* gas-phase dissociative ionization e⁻ + SiMe2(OEt)2 → SiMe(OEt)2⁺ + CH3 + 2 e⁻: CCSD(T)//ωB97X-D3(BJ) (remark: not checked against measurements) thermochemical threshold energy at 0 K 9.83 eV
* the gas-phase dissociative ionization e⁻ + Sc(NH2)(NEtMe)2 → Sc(NH2)(NEtMe)⁺ (rearranged) + NEtMe + 2 e⁻: ωB97M-V//ωB97X-D3(BJ) (remark: not checked against measurements) thermochemical threshold energy at 0 K 8.95 eV
* the gas-phase ion-pair formation e⁻ + CrCp(NH2) → CrCp⁺ + NH2⁻ + e⁻: B2GP-PLYP-D3(BJ)//ωB97X-D3(BJ) (remark: not checked against measurements) thermochemical threshold energy at 0 K 9.31 eV
* the gas-phase dissociative electron attachment e⁻ + InCl2(hmds) → InCl2 + hmds⁻, hmds: bis(trimethylsilyl)amido: ωB97M-V//ωB97X-D3(BJ) (remark: not checked against measurements) thermochemical threshold energy at 0 K 0.75 eV
* gas-phase ion-pair formation e⁻ + Ru(CO)2(tBu-dad) → Ru(CO)(tBu-dad)⁻ + CO⁺ + e⁻, tBu-dad: 1,4-di-tert-butyl-1,4-diazabutadiene: B2GP-PLYP-D3(BJ)//ωB97X-D3(BJ) (remark: not checked against measurements; a ground state's spin is unsure) thermochemical threshold energy at 0 K 15.02 eV
* formation of the Se(NiPr₂)⁺/H⁻ ion pair in electron collisions with free SeH(NiPr₂) molecules: ωB97M-V//ωB97X-D3(BJ) (remark: not checked against measurements) thermochemical threshold energy at 0 K 9.18 eV
* gas-phase dissociative ionization e⁻ + HNMe2 → NMe2⁺ (rearranged) + H + 2 e⁻, parent molecule: dimethylamine: r²SCAN-D4//ωB97X-D3(BJ) thermochemical threshold energy at 0 K 9.68 eV
* gas-phase dissociative electron attachment e⁻ + SbCl3(PMe3) → SbCl2(PMe3) + Cl⁻: PBE0-D3(BJ)//ωB97X-D3(BJ) (remark: not checked against measurements) thermochemical threshold energy at 0 K -0.18 eV
* gas-phase dissociative electron attachment e⁻ + GeMe3(NMe2) → GeMe3⁻ + NMe2: CCSD(T)//ωB97X-D3(BJ) (remark: not checked against measurements) thermochemical threshold energy at 0 K 2.11 eV
* gas-phase ion-pair formation e⁻ + WHEt5 → WHEt4⁺ (rearranged) + C2H5⁻ + e⁻: B2GP-PLYP-D3(BJ)//ωB97X-D3(BJ) (remark: not checked against measurements; a ground state's spin is unsure) thermochemical threshold energy at 0 K 7.97 eV
* electron-induced loss of a singly charged chlorine cation from gas-phase SiCl₃(OAc) leaving neutral SiCl₂(OAc) and 2 free electrons: CCSD(T)//ωB97X-D3(BJ) (remark: not checked against measurements) thermochemical threshold energy at 0 K 17.68 eV
* gas-phase dissociative ionization e⁻ + CoCp(CO)(NMe3) → CoCp(NMe3)⁺ + CO + 2 e⁻: r²SCAN-D4//ωB97X-D3(BJ) (remark: not checked against measurements; a ground state's spin is unsure) thermochemical threshold energy at 0 K 7.29 eV
* gas-phase ion-pair formation e⁻ + TiF3(NMe2) → TiF3⁻ + NMe2⁺ (rearranged) + e⁻: ωB97M-V//ωB97X-D3(BJ) (remark: not checked against measurements; unsure, as CCSD(T) disagrees) thermochemical threshold energy at 0 K 7.71 eV
* gas-phase dissociative ionization e⁻ + TeMe(OtBu) → Te(OtBu)⁺ + CH3 + 2 e⁻: CCSD(T)//ωB97X-D3(BJ) (remark: not checked against measurements) thermochemical threshold energy at 0 K 10.16 eV
* the gas-phase dissociative electron attachment e⁻ + SbMe2(NiPr2) → SbMe(NiPr2)⁻ + CH3: r²SCAN-D4//ωB97X-D3(BJ) (remark: not checked against measurements) thermochemical threshold energy at 0 K 1.30 eV
* the gas-phase dissociative ionization e⁻ + Pt(OH)(acac) → Pt(acac) + OH⁺ + 2 e⁻, acac: acetylacetonato: ωB97M-V//ωB97X-D3(BJ) (remark: not checked against measurements) thermochemical threshold energy at 0 K 16.52 eV